Computed values

LaCuSb2 (space group P4/nmm), wavelength: 633, thickness: 10 by PBEsol, from the optical spectrum -> plasma frequency ωp of the free electrons 4.68 eV
tetragonal Li5 Pt3 Sb3 (space group I-4m2, tetragonal) by r2SCAN, from the optical spectrum -> plasma frequency ωp of the free electrons 6.21 eV
Cs4MgC16 (space group P-3m1) by r2SCAN, from the optical spectrum -> plasma frequency ωp of the free electrons 2.89 eV
orthorhombic B2 Na1 P2 (space group Pmm2, orthorhombic) by r2SCAN, from the optical spectrum -> plasma frequency ωp of the free electrons 4.66 eV
ZrCu2Hg (space group Fm-3m) by r2SCAN, from the optical spectrum -> plasma frequency ωp of the free electrons 4.41 eV
rhombohedral Al2 C4 Zr3 (space group R-3m, rhombohedral), wavelength: 633, thickness: 10 by PBE, from the optical spectrum -> plasma frequency ωp of the free electrons 3.67 eV
Y2B3C2 (space group Cmmm) by r2SCAN+rVV10, from the optical spectrum -> plasma frequency ωp of the free electrons 4.75 eV
orthorhombic I1 Na6 Se1 (space group Amm2, orthorhombic) by r2SCAN+rVV10, from the optical spectrum -> plasma frequency ωp of the free electrons 2.88 eV